transition-state theory on r²SCAN+rVV10 with RPBE's prefactor gives a single Mg adatom at a square-microfacet (A-type) step on the Co(0001) surface (remark: this method missed its lab check on barriers; only a scale, as the barrier is under 3 kT) a step-edge diffusion hop rate per path along the lower side of the step at 25 °C of 4.5e+11 s⁻¹, a step-edge diffusion hop rate per path along the lower side of the step at 100 °C of 6.7e+11 s⁻¹, a step-edge diffusion hop rate per path along the lower side of the step at 250 °C of 1e+12 s⁻¹ and a step-edge diffusion hop rate per path along the lower side of the step at 400 °C of 1.3e+12 s⁻¹. transition-state theory on r²SCAN+rVV10 predicts that a single Pd adatom at a square-microfacet (A-type) step on the Zn(0001) surface (remark: this method missed its lab check on barriers; a lower route may have been missed; the adatom is metastable, as it's lower once it enters or rearranges the surface; the prefactor is assumed, and may be tenfold off) has a step-edge diffusion hop rate per path along the lower side of the step at 25 °C of 6.4e+08 s⁻¹, a step-edge diffusion hop rate per path along the lower side of the step at 100 °C of 5e+09 s⁻¹, a step-edge diffusion hop rate per path along the lower side of the step at 250 °C of 5.8e+10 s⁻¹ and a step-edge diffusion hop rate per path along the lower side of the step at 400 °C of 2.4e+11 s⁻¹. transition-state theory on PBEsol with r²SCAN+rVV10's prefactor gives a single Zr adatom at a square-microfacet (A-type) step on the Al(111) surface (remark: the same calculation in r2SCAN+rVV10 missed its lab check on barriers; the adatom is metastable, as it's lower once it enters or rearranges the surface) a step-edge diffusion hop rate per path along the lower side of the step at 25 °C of 1.2e+08 s⁻¹, a step-edge diffusion hop rate per path along the lower side of the step at 100 °C of 8.8e+08 s⁻¹, a step-edge diffusion hop rate per path along the lower side of the step at 250 °C of 8.8e+09 s⁻¹ and a step-edge diffusion hop rate per path along the lower side of the step at 400 °C of 3.1e+10 s⁻¹. transition-state theory on r²SCAN+rVV10 gives isolated Ti(ads) at step B (triangular microfacet) of Mg(0001) (remark: this method missed its lab check on barriers; the adatom is metastable, as it's lower once it enters or rearranges the surface; only a scale, as the barrier is under 3 kT) a step-edge diffusion hop rate per path along the lower side of the step at 400 °C of 1.6e+11 s⁻¹. transition-state theory on RPBE with PBEsol's prefactor gives isolated Sn(ads) at step B (triangular microfacet) of Pt(111) (remark: the same calculation in r2SCAN+rVV10 missed its lab check on barriers; the program warned about an electronic state) a step-edge diffusion hop rate per path along the lower side of the step at 25 °C of 1.1e+07 s⁻¹, a step-edge diffusion hop rate per path along the lower side of the step at 100 °C of 1.2e+08 s⁻¹, a step-edge diffusion hop rate per path along the lower side of the step at 250 °C of 1.8e+09 s⁻¹ and a step-edge diffusion hop rate per path along the lower side of the step at 400 °C of 7.9e+09 s⁻¹. transition-state theory on r²SCAN+rVV10 with RPBE's prefactor gives a single Sn adatom at a square-microfacet (A-type) step on the Ni(111) surface (remark: this method missed its lab check on barriers) a step-edge diffusion hop rate per path along the lower side of the step at 25 °C of 4.5e+07 s⁻¹, a step-edge diffusion hop rate per path along the lower side of the step at 100 °C of 3.9e+08 s⁻¹, a step-edge diffusion hop rate per path along the lower side of the step at 250 °C of 4.6e+09 s⁻¹ and a step-edge diffusion hop rate per path along the lower side of the step at 400 °C of 1.8e+10 s⁻¹. transition-state theory on RPBE with PBEsol's prefactor predicts that a single Ni atom adsorbed at a close-packed step of V(110) (remark: the same calculation in r2SCAN+rVV10 missed its lab check on barriers; the adatom is metastable, as it's lower once it enters or rearranges the surface) has a step-edge diffusion hop rate per path along the lower side of the step at 25 °C of 8.2e+06 s⁻¹, a step-edge diffusion hop rate per path along the lower side of the step at 100 °C of 1.1e+08 s⁻¹, a step-edge diffusion hop rate per path along the lower side of the step at 250 °C of 1.9e+09 s⁻¹ and a step-edge diffusion hop rate per path along the lower side of the step at 400 °C of 9.6e+09 s⁻¹. transition-state theory on r²SCAN+rVV10 with PBEsol's prefactor gives isolated Hf(ads) at step B (triangular microfacet) of Ti(0001) (remark: this method missed its lab check on barriers; the adatom is metastable, as it's lower once it enters or rearranges the surface) a step-edge diffusion hop rate per path along the lower side of the step at 25 °C of 48000 s⁻¹, a step-edge diffusion hop rate per path along the lower side of the step at 100 °C of 1.6e+06 s⁻¹, a step-edge diffusion hop rate per path along the lower side of the step at 250 °C of 8.2e+07 s⁻¹ and a step-edge diffusion hop rate per path along the lower side of the step at 400 °C of 7.4e+08 s⁻¹.